First-principles data

When In2AlSb2As (space group P3m1, no. 156) (+2.4% (0001) biaxial strain, out-of-plane dimension fixed) is calculated with PBEsol, the theoretical band gap is 0.00 eV.